First-principles data

## MgZn2S3 [P6_3mc, No. 186]
HSE06 results
heat of formation: -1.13 eV atom⁻¹